Computed values

Crystal, Space group, System, Theory, Remark, Result
cubic GaMgSc₂, Fm3̄m, -, LDA, -, density of states within about 0.4 eV of the Fermi level 0.718 states/eV per atom
tetragonal InSc₃Zn₂(110) surface, P4/mmm, 11.7 Å film, r2SCAN+SOC, -, density of states within about 0.2 eV of the Fermi level 0.871 states/eV per atom
monoclinic ordered Zn₀.₅Hg₀.₅S₀.₇₅Se₀.₂₅, Pm, -, HSE06, -, electron effective mass 0.12 electron masses
rhombohedral CuPt₂Zn(112̄0) surface, R3̄m, 5.5 Å film, PBEsol, -, density of states within about 0.2 eV of the Fermi level 0.638 states/eV per atom
orthorhombic ordered Sc₀.₅Al₀.₅N, Pmc2₁, -, PET-OMAD-S (machine-learned potential), -, formation energy -1.60 eV per atom
LaCuGa, P-62m, -, r2SCAN, -, density of states within about 0.2 eV of the Fermi level 0.538 states/eV per atom
tetragonal CoFe₆Pt, I4/mmm, "Ga_Pt, 1 in 4", PBEsol, -, density of states within about 0.4 eV of the Fermi level 0.778 states/eV per atom; spin polarisation near the Fermi level -35.50 %; net spin moment of the cell 70.56 μB; largest spin moment on one atom 2.724 μB
trigonal C₄Si₂TiW, P3m1, -, PBEsol, -, lowest optical phonon at the zone centre (negative if imaginary) 57.53 cm⁻¹
hexagonal AsIrZr(101̄0) surface, P6̄2m, 17.0 Å film, PBEsol, -, mean distance to the nearest neighbour 2.566 Å; distance between the film's outermost nuclei 15.74 Å; shortest distance between two atoms 2.467 Å
In6GaSn2, C2/m, "(100) surface, 12.4 Å film", BEEF-vdW, -, work function 4.23 eV
orthorhombic CsRb₂S₂Se₂Ta, Fmm2, -, r2SCAN, -, density 4.041 g/cm³; mean distance to the nearest neighbour 2.711 Å; lattice constant a 10.41 Å; lattice constant b 12.63 Å; lattice constant c 8.841 Å; mean distance from Rb to its 6 nearest neighbours 3.480 Å
cubic IrPTe(001) surface, P2₁3, 9.0 Å film, HISS, doubtful: it includes the strain energy of another functional's geometry, surface energy 1.39 J/m²